Calculated properties

Crystal & Space group & Functional & Result \\
\hline
Mg$_{2}$Zn$_{3}$Sn & P6$_{3}$/mmc & DFT-r2SCAN & resistivity times mean free path along worst axis 21.1 ×10⁻¹⁶ Ω m² \\
GaNbO$_{4}$ & Pnc2 & DFT-r2SCAN & bulk modulus 200 GPa \\
Sr$_{6}$CdSn(BO$_{3}$)$_{6}$ & R$\bar{3}$ & r²SCAN with spin–orbit coupling & valence spin splitting 0.00 meV; valence spin splitting coefficient α 0.00 eV Å; conduction spin splitting 0.00 meV; conduction spin splitting coefficient α 0.00 eV Å \\
Sr$_{2}$Zn$_{2}$Sn & C2/m & DFT-r2SCAN & energy of formation -0.43 eV per atom \\
HfV$_{2}$ & I4/mmm & DFT-r2SCAN & absorption of a small sphere in water (400 to 700 nm) 13 μm²/μm³; absorption of a small sphere in water (700 to 1350 nm) 5.9 μm²/μm³ \\
Ti$_{2}$Pt$_{4}$Zn$_{3}$ & C2/m & DFT-r2SCAN & electrons per atom (filled shells, Ti 3d) 3.0; band centre from the Fermi level (filled shells, Ti 3d) -2.84 eV; electrons per atom (filled shells, Pt 5d) 9.1; band centre from the Fermi level (filled shells, Pt 5d) -4.16 eV; electrons per atom (filled shells, Zn 3d) 10; band centre from the Fermi level (filled shells, Zn 3d) -7.85 eV \\
Hf$_{2}$ZrNiPd$_{3}$As$_{4}$ & Pm & DFT-r2SCAN & quadrupole coupling size (Ni) 3.27 MHz; highest NQR line (Ni) 1.74 MHz \\
Ni$_{3}$Sb$_{2}$S$_{2}$ & I2$_{1}$3 & DFT-r2SCAN & states at the Fermi level 0.27 per eV per atom \\
NbNi$_{4}$Zn & F$\bar{4}$3m & DFT-r2SCAN & permittivity at 633 nm (ε1) -1.9; permittivity at 633 nm (ε2) 19 \\
AgBiSnS$_{4}$ & Imma & r²SCAN+rVV10 & bulk over shear modulus 3.63; longitudinal sound speed 3.97 km/s; transverse sound speed 1.78 km/s; mean sound speed 2.01 km/s; Debye temperature 207 K; minimum lattice thermal conductivity 0.50 W/(m K) \\
Ca$_{2}$NiVO$_{6}$ & P2$_{1}$/m & DFT-HSE06 & sizes of the largest moments within atomic spheres (Ni) 1.05 μB; sizes of the largest moments within atomic spheres (O) 0.19 μB \\
U$_{2}$NpN$_{6}$ & C2/m & DFT-r2SCAN & hole mass (at 24° from [101]) 1.4 m_e; hole mass (at 22° from [10−1]) 3.1 m_e; hole mass (along b) 3.2 m_e \\